KAg3HgC6N6 (P312) | SevenNet-0 (machine-learned potential) | elastic modulus C11: 18.03 GPa | elastic modulus C12: 15.91 GPa | elastic modulus C13: 29.36 GPa | elastic modulus C33: 81.07 GPa | elastic modulus C44: -11.42 GPa
Mg3Sn2ZnO6 (magnesium tin zinc oxide) (P4mm), at 4.5 GPa | MACE-MPA-0+D3(BJ) (machine-learned potential) | cell volume per atom: 14.0 Å^3/atom